With r2SCAN, we obtain for an O atom (bonded to 3 In and 1 Ga at 1.90 to 2.38 Å) in amorphous In-Ga-Zn oxide (In:Ga:Zn = 2:3:1) (defect-free, quenched sample 5) (remark: such values missed their lab check; a learned potential made the glass) a ¹⁷O quadrupolar coupling constant C_Q of -2.68 MHz and a η<sub>Q</sub> of 0.84.

Calculations on an O atom (bonded to 1 In and 2 Ga; 2.91 Å from the defect) at an O vacancy (charge +2; the missing O was bonded to 1 Ga and 2 Zn; nearest metals Ga at 2.2 Å, Zn at 2.4 Å, Zn at 2.6 Å, Ga at 3.2 Å and Ga at 3.5 Å) in In-Ga-Zn oxide (amorphous, 1:4:1 metal atomic ratio) with LAK on r2SCAN geometries (remark: such values missed their lab check; a learned potential made the glass; includes a lasting rearrangement of the glass) yield a ¹⁷O quadrupolar coupling constant C_Q of 4.67 MHz.

Calculations on an O atom (bonded to 3 Ga; 2.50 Å from the defect) at an O vacancy (charge +2; the missing O was bonded to 1 In and 2 Ga; nearest metals Ga at 1.7 Å, Ga at 2.0 Å, In at 2.5 Å, Ga at 3.0 Å and Ga at 3.0 Å) in amorphous InGaO_x (In/Ga = 1/2) with r2SCAN (remark: such values missed their lab check; a learned potential made the glass) yield a ¹⁷O quadrupolar coupling constant C_Q of 5.77 MHz and a η<sub>Q</sub> of 0.13.

Calculations on an O atom (bonded to 2 In and 2 Zn; 2.80 Å from the defect) at an O vacancy holding two H (charge +2; as one H on metal and a hydroxyl; the missing O was bonded to 2 In and 1 Zn; nearest metals Zn at 1.9 Å, In at 2.0 Å, In at 2.0 Å, In at 3.2 Å and Zn at 3.9 Å) in amorphous InZnO_x (In/Zn = 1/2) with LAK on r2SCAN geometries (remark: such values missed their lab check; a learned potential made the glass) yield a ¹⁷O quadrupolar coupling constant C_Q of 2.66 MHz.

With r2SCAN, we obtain for an O atom (bonded to 1 In and 2 Ga; 2.77 Å from the defect) at an O vacancy (charge 0; the missing O was bonded to 3 Ga; nearest metals Ga at 1.4 Å, Ga at 1.6 Å, Ga at 2.8 Å, Ga at 3.2 Å and Ga at 3.4 Å) in amorphous In-Ga oxide (In:Ga = 1:5) (remark: such values missed their lab check; a learned potential made the glass) a ¹⁷O quadrupolar coupling constant C_Q of 4.90 MHz and a η<sub>Q</sub> of 0.33.

Calculations on an O atom (bonded to 4 Zn; 3.15 Å from the defect) at interstitial H (charge -1; as H on metal; nearest metals Zn at 1.6 Å, Zn at 1.7 Å, Zn at 3.1 Å, Zn at 3.5 Å and Ga at 3.5 Å) in amorphous GaZnO_x (Ga/Zn = 1/5) with r2SCAN (remark: such values missed their lab check; a learned potential made the glass; usually not the lowest form at this charge; includes a lasting rearrangement of the glass) yield a ¹⁷O quadrupolar coupling constant C_Q of -2.66 MHz and a η<sub>Q</sub> of 0.59.

Calculations on an O atom (bonded to 4 Zn; 3.08 Å from the defect) at an O vacancy (charge 0; the missing O was bonded to 2 Ga and 1 Zn; nearest metals Ga at 1.5 Å, Ga at 1.7 Å, Zn at 2.0 Å, Zn at 3.5 Å and Ga at 3.6 Å) in amorphous In-Ga-Zn oxide (In:Ga:Zn = 1:1:2) with LAK on r2SCAN geometries (remark: such values missed their lab check; a learned potential made the glass) yield a ¹⁷O quadrupolar coupling constant C_Q of 1.92 MHz.

Calculations on an O atom (bonded to 3 In at 2.06 to 2.16 Å) in In<sub>2</sub>O<sub>3</sub> with an amorphous structure (defect-free quenched configuration #5) with r2SCAN (remark: such values missed their lab check; a learned potential made the glass) yield a ¹⁷O quadrupolar coupling constant C_Q of 4.72 MHz and a η<sub>Q</sub> of 0.39.